Computed values

cotunnite hafnium(IV) oxide by rMS-RPBEl (remark: doubtful: it includes the strain energy of another functional's geometry) -> heat of formation -3.24 eV per atom [expt.: HfO2 (phase not stated): formation enthalpy = -273.6 kcal/mol (298.15 K, combustion calorimetry)]
CoSbP (P21/c, no. 14) by SCAN (remark: doubtful: it includes the strain energy of another functional's geometry) -> heat of formation -0.34 eV per atom
Sc2Pt11AuIn2 (I4/mmm) by AM05 (remark: doubtful: it includes the strain energy of another functional's geometry) -> heat of formation -0.68 eV per atom
ordered In0.5Ga0.5S (P63mc, no. 186) by r2SCAN+D3(BJ) -> heat of formation -0.75 eV per atom
B2Si2Ge2AsP (P-4, no. 81) by r²SCAN -> heat of formation -0.06 eV per atom
Ti5Co (P63/mmc, no. 194) by PBEsol -> heat of formation -0.11 eV per atom
Sc3PdPt2Sn3 (P-62m, no. 189) by WC -> heat of formation -1.01 eV per atom
Mg8Au3Bi2 (Cmmm, no. 65) by r²SCAN -> heat of formation -0.42 eV per atom
VCdI4 (C2/m, no. 12), isolated sheet, layer number N = 1 by MACE-MPA-0+D3(BJ) (machine-learned potential) -> heat of formation -0.74 eV per atom
LuCuCoP2 (I-4m2) by PBEsol -> heat of formation -0.84 eV per atom
Sc2Al3Ge2 (C2/m, no. 12) by HSE06 -> heat of formation -0.53 eV per atom
H8N2ClF (F-43m, no. 216) by vdW-DF3-opt2 -> heat of formation -0.76 eV per atom
diarsenic triselenide (As2Se3) (C2/m, no. 12) by LDA (remark: doubtful: it includes the strain energy of another functional's geometry) -> heat of formation -0.06 eV per atom [expt.: As2Se3 (phase not stated): formation enthalpy = -24.5 kcal/mol (298 K)]
Sr2TiSnO6 (Fm-3m, no. 225) by HSE06 -> heat of formation -2.80 eV per atom
Sc6HfZr (Pmm2) by r2SCAN+rVV10 (remark: doubtful: it includes the strain energy of another functional's geometry) -> heat of formation 0.02 eV per atom
SrSnO2 (Pmmn, no. 59) by PBEsol -> heat of formation -2.06 eV per atom
D019 WIr3 by PBEsol -> heat of formation -0.36 eV per atom
Ir2P3N (P21) by LDA -> heat of formation -0.51 eV per atom
VIr2Al8 (Immm, no. 71) by LDA (remark: doubtful: it includes the strain energy of another functional's geometry) -> heat of formation -0.57 eV per atom
Ge2Mg2Se3Te (Cm, no. 8) by HSE06 -> heat of formation -0.68 eV per atom
Y2Ni3Cu (P63/mmc, no. 194) by LDA (remark: doubtful: it includes the strain energy of another functional's geometry) -> heat of formation -0.38 eV per atom
Sc2In2S (R-3m, no. 166) by PET-MAD-S 1.6 (machine-learned potential) -> heat of formation -1.04 eV per atom
Sc8Rh4Co2NiPd (P2/m, no. 10) by BEEF-vdW (remark: doubtful: it includes the strain energy of another functional's geometry) -> heat of formation -0.76 eV per atom
MnFe3Co2Ni4 (Pmm2, no. 25) by r²SCAN (remark: doubtful) -> heat of formation -0.03 eV per atom
plutonium ditelluride (PuTe2) (P4/nmm, no. 129) by OFR2 (remark: doubtful: it includes the strain energy of another functional's geometry) -> heat of formation -1.11 eV per atom
ZrTi2Co2Si3 (Cmcm, no. 63) by r²SCAN -> heat of formation -0.77 eV per atom
ordered Ba0.5Ca0.5Te2 (P4/nbm, no. 125) by HSE06 -> heat of formation -1.29 eV per atom
Ni3AgCu2Al8 (Pm, no. 6) by PBEsol -> heat of formation -0.21 eV per atom
Ba2SiTe4 (Ama2, no. 40) by HSE06 (remark: doubtful: it includes the strain energy of another functional's geometry) -> heat of formation -1.24 eV per atom
NbCoTe2 (Cmce, no. 64), isolated sheet, layer number N = 1 by r2SCAN+D3(BJ) -> heat of formation -0.26 eV per atom
Be6NiO8 (Fm-3m, no. 225) by SCAN -> heat of formation -2.23 eV per atom
Pt3PdS8 (R-3m, no. 166) by LDA (remark: doubtful: it includes the strain energy of another functional's geometry) -> heat of formation -0.47 eV per atom